Computed values

Formula	Symmetry	Method	Theoretical band gap [eV]
IrB3S3	R3m	HSE06	2.59
hexagonal Cs$_3$CrTe$_3$	P6$_3$/mcm, no. 193	r2SCAN	0.54